Computed values

InGa2AlP4 (space group Cm) by HSE03 => theoretical VBM–CBM gap 1.79 eV
AlGaInP₃ (space group Imm2) by GW (G0W0@PBE) => theoretical VBM–CBM gap 2.15 eV
cubic perovskite TaAgO₃ by PBE => theoretical VBM–CBM gap 1.71 eV
ordered W₀.₂₅Mo₀.₇₅S₂ (space group P6̄m2) by HSE06@PBE => theoretical VBM–CBM gap 1.38 eV
ordered Cd₀.₅Zn₀.₅O (space group R3m), (112̄0) biaxial strain, ε∥ = +1%, ε⊥ = 0 by PBE+D3(BJ) => theoretical VBM–CBM gap 0.00 eV
Zn₂As₃I (space group C2/c), +1.5% axial strain in the [010] direction by HSE06@PBE => theoretical VBM–CBM gap 1.55 eV
WMo3Te8 (space group P-6m2), +3% uniaxial strain along [1-100] by HSE06@PBE => theoretical VBM–CBM gap 1.03 eV
Ti₃SrBa₂O₉ (space group Cmmm), at 4 GPa by PBE+U => theoretical VBM–CBM gap 2.25 eV